[BEEF-vdW (VASP)] O2 on O/W(110) (3/8 ML O*, adjacent to the pair): O2 dissociation activation energy Ea = 0.00 eV, dissociative chemisorption energy ΔE_diss of O2 = -7.08 eV, work function prior to adsorption of O2 = 5.32 eV
[PET-MAD (a learned potential)] chemisorbed O on 1 ML Zn/Ru(0001): adsorption energy of oxygen at a coverage of 1/4 ML = -3.14 eV, adsorption energy E_ads of the O added between 1/4 and 1/2 ML = -2.65 eV, differential adsorption energy of oxygen on going from 1/2 to 1 monolayer = -0.366 eV, perpendicular O vibrational frequency at 1/4 ML = 416 1/cm
[PET-MAD (a learned potential)] C migration along the NH–Si⁴⁺–O path (NH replacing O) at the Si(110)/SiO2 interface under -2.0% strain (model A, around site 17, Si–O–Si angles of 135° and 117°): E_f (relative to the atom in c-Si) = 3.31 eV, E_final − E_initial for the jump = 2.03 eV
[PET-MAD (a learned potential)] Σ3(112) grain boundary in Mo with O at both interstitial site 3 and the roomy substitutional site (2-fold supercell): segregation energy normalised per defect = -1.48 eV, GB energy = -1.36 J/m², grain boundary expansion = 0.754 Å
[PET-MAD (a learned potential)] silicon diffusion via Si¹⁺-O-Si³⁺ at the -4.0% strained SiO2/Si(110) interface (model C, across 29, Si-O-Si bond angle 144°): E_f (relative to the atom in c-Si) = 3.45 eV, energy barrier for the hop = 1.02 eV
[a tunnelling model on r²SCAN (VASP, relaxed)] Se substituting for Si in the film (site 5, 6 Ti and 2 Si neighbors) of the amorphous Ti0.50Si0.50/Si contact (wide sample 4): common logarithm of the specific contact resistance ρc in Ω·cm² = -9.33
[PET-MAD (a learned potential, unrelaxed)] Si0.5Ge0.5/amorphous Ti0.33(Si,Ge)0.67 interface (sample 4) with As in place of Si at site 1 of layer 5 (neighboring atoms: 1 Ge and 3 Si): segregation energy with respect to a bulk site = 0.0486 eV
[a tunnelling model on HSE06 (VASP, unrelaxed)] amorphous Ti0.50(Si,Ge)0.50 contact to Si0.5Ge0.5 with In replacing Ge in the film (wide sample 3, site 17, neighbouring atoms 5 Ti, 1 Ge and 3 Si): common logarithm of the specific contact resistance ρc in Ω·cm² = -8.79
[the mean of r²SCAN and BEEF-vdW] O on Hf–Zr–Hf(0001) under +2% strain: adsorption energy of oxygen at a coverage of 1/4 ML = -6.36 eV, adsorption-induced work-function shift ΔΦ at θ = 1/4 ML = -0.25 eV, energy change on swapping the surface and subsurface layers under oxygen = 0.033 eV/atom
[LDA (SIESTA, on a learned potential's structure, single-ζ)] a (20-21) grain boundary in Ru with O in hole 1 and O in hole 2 and O for its tight atom: specific GB resistivity γ = 1.194 fΩ m²
[PET-MAD (a learned potential)] Σ19(331) boundary in copper with sulfur segregated to interstitial position 1 (2-fold cell): segregation energy normalised per defect = -0.869 eV, GB energy = 0.412 J/m², grain boundary expansion = 0.774 Å
[kinetic Monte Carlo on r²SCAN (VASP)] oxygen on Pt_ML/Ir(111) exposed to 300 L O2 at 600 K: θO = 0.00 ML